Calculated properties

r2SCAN+rVV10 predicts that a surface Rh atom (bonded to H and 9 Rh, and to Ge of the adsorbate; 0.1 Å above the adsorbate-free surface's top heavy atom; one of 3 alike) beside reacted GeH4 (split into GeH (on Rh) and 3 × H (on Rh)) on adsorbate-free Rh(111) (coverage 1.01 per nm²) (remark: other products may be lower) has a bond length d(Rh-H) of 1.77 angstrom, a minimum Rh–Rh bond length of 2.68 angstrom, a d_max(Rh–Rh) of 2.75 angstrom and a bond length between surface Rh and adsorbate Ge of 2.36 angstrom.